| Crystal | Symmetry | Functional | Result |
|---|---|---|---|
| MoPd3 | #166 | r2SCAN meta-GGA | interband ε2 (3 eV) 16; interband ε2 (5 eV) 6.5 |
| SrRuVO6 | P3 | r2SCAN meta-GGA | elastic constant (C15) 19.3 GPa |
| MgSb2Te4 | #166 | r2SCAN+rVV10 | volume 31 Å³ per atom |
| Ta2PtTe6 | #12 | r2SCAN+rVV10 | elastic constant (C46) 11.7 GPa |
| Hf3V8In | #160 | r2SCAN meta-GGA | states at the Fermi level per eV per atom of its element (Hf 5d) 0.82; states at the Fermi level per eV per atom of its element (V 3d) 0.91; states at the Fermi level per eV per atom of its element (In 5s) 0.017; states at the Fermi level per eV per atom of its element (In 5p) 0.17 |
| Sr2CaTeO6 | #225 | r2SCAN meta-GGA | nearest neighbours (Te–O) 1.91 Å; nearest neighbours (Ca–O) 2.21 Å; nearest neighbours (Sr–O) 2.92 Å |
| ZrCrSi2 | #55 | r2SCAN meta-GGA | mean Bader charge (Zr) 1.47 e; mean Bader charge (Cr) 0.36 e; mean Bader charge (Si) -0.92 e |
| Er4Ni2InGe4 | #12 | r2SCAN meta-GGA | absorption of a small sphere in water (400 to 700 nm) 13 μm²/μm³; absorption of a small sphere in water (700 to 1350 nm) 4.9 μm²/μm³ |
| FeTiO3 | P1 | r2SCAN+U | elastic constant (C11) 316 GPa; elastic constant (C12) 168 GPa; elastic constant (C13) 122 GPa; elastic constant (C22) 310 GPa; elastic constant (C23) 118 GPa; elastic constant (C33) 251 GPa |
| AgTaF6 | #132 | r2SCAN meta-GGA | bulk over shear modulus 9.95; longitudinal sound speed 2.84 km/s; transverse sound speed 0.85 km/s; mean sound speed 0.96 km/s; Debye temperature 117 K; minimum lattice thermal conductivity 0.42 W/(m K) |
| Rb2Mg(CO3)2 | #166 | r2SCAN meta-GGA | quadrupole coupling size (Mg) 3.63 MHz; highest NQR line (Mg) 1.09 MHz; field gradient Vzz (C) 3.00 ×10²¹ V/m²; field gradient's asymmetry (C) 0.00; field gradient Vzz (O) -13.4 ×10²¹ V/m²; field gradient's asymmetry (O) 0.95 |
| Y4Al3Si | #44 | r2SCAN meta-GGA | electrons per atom (filled shells, Y 4d) 2.0; band centre from the Fermi level (filled shells, Y 4d) -1.56 eV; electrons per atom (filled shells, Al 3p) 2.3; band centre from the Fermi level (filled shells, Al 3p) -2.03 eV; electrons per atom (filled shells, Si 3p) 3.1; band centre from the Fermi level (filled shells, Si 3p) -2.53 eV |